DFT results

Q: What does rev-vdW-DF2 on r2SCAN+rVV10 geometries give for the reaction Si-Si + HBr → Si-Br + H-Si of one molecule with one Si-Si bond in x = 1.75 composition of a-SiOₓ modeled by Si₄₀O₇₀ (at one 2.38 Å bond picked as typical, with the attacked Si bonded to 3 O and 1 Si, and the leaving Si to 3 O and 1 Si at angles of 107°, 108° and 118° to the bond) (remark: not checked against measurements; the glass is a bond-switching model)?
A: The energy of the molecule beside the bond before it reacts (relative to the free gas and the empty glass) is 0.19 eV.

Task: estimate the r2SCAN on HSE06 geometries result for Tc on Zr's site in monoclinic ZrO2 [P21/c] (charge -3, spin 1, about C1 symmetry, nucleus: O with 1 Tc at 1.98 Å and 2 Zr at 1.99 to 2.11 Å, 1.98 Å from the atom with the most spin) (remark: this charge is never the stable one; the ground state is unsure).
Answer: quadrupole coupling eQVzz/h of ¹⁷O -1.47 MHz and net spin on the atom (in its Voronoi cell) 0.107 electrons

Task: estimate the RPBE//rev-vdW-DF2 result for the reaction Ti(N(CH3)2)2Cl2* → Ti(N(CH3)2)Cl2* + N(CH3)2* on Al-terminated γ-TiAl(110) precovered with 6.6 H per nm² (1.37 nm² cell) (remark: counts from the reactant's rearranged layer).
Answer: energy of the transition state relative to the gas-phase reactant 0.05 eV and energy of the transition state less that on the clean surface, both relative to the gas -0.08 eV

Task: estimate the r2SCAN on r2SCAN+rVV10 geometries result for an S atom (bonded to H and C, and to Ti of the surface) of intact adsorbed MeSH on clean (101)-oriented anatase-type TiO₂ surface (coverage 0.86 per nm²).
Answer: Bader charge of S (ground state) -0.04 e, Bader charge of S (with the core hole, counting its charge) -0.06 e and adsorbate's gain of Bader electrons with the core hole (which overstates the charge transfer) 0.18

Task: estimate the rev-vdW-DF2 result for an ordered monolayer of C6H6O (R-OH → RO* + H*, R = phenyl, H* on a surface anion) on clean (110) facet of RuO₂ (5.1 molecules per nm², 2 per cell) (remark: this kind of calculation missed its lab check; r2SCAN+rVV10's magnetism here may be an artefact; such tilts were far too large; without spin, though the layer may be magnetic).
Answer: mean tilt of the tails from the surface normal 17 degrees

Q: What does GGA-PBEsol give for Ru₄₈W₁₂N₄₀ in the amorphous state (melt-quenched) (remark: a learned potential made the glass)?
A: The typical distance from W to the nearest W is 3.30 Å, the typical distance from W to the nearest N is 1.97 Å, the typical distance from W to the nearest Ru is 2.65 Å, the typical distance from N to the nearest N is 2.63 Å, the typical distance from N to the nearest Ru is 1.98 Å and the typical distance from Ru to the nearest Ru is 2.58 Å.

Q: What does r²SCAN give for an In atom (with a share of the trapped electrons; neighbours O at 2.12, 2.18, 2.25 and 2.41 Å; nearest metal In at 2.84 Å; 1.97 Å from the defect) at an O vacancy with one H 2.5 Å away (charge -1; as H on metal; the missing O was bonded to 4 In; the metals nearest to the vacant site are In at 1.9 Å, In at 2.0 Å, In at 2.5 Å, In at 2.7 Å and Ga at 3.6 Å) in amorphous InGaZnO₄ with a low mass density of 5.53 g cm⁻³ (remark: a learned potential made the glass; metals trap two of the electrons, and in HSE06 such forms are almost never as stable as charge +1; includes a lasting rearrangement of the glass)?
A: The gain of s electrons in the atom's sphere (relative to the same atom without the defect) is 0.13.

Q: What does rev-vdW-DF2 give for a bilayer of SnSSe (Se-Sn-S from the bottom) on GaSe midway between AbbA BaC and AbbA CbA stacking (sites lettered from the bottom, anions in capitals, strained to a common lattice) (remark: not checked against measurements)?
A: The electrostatic potential step (vacuum above minus below) is -414.9 mV.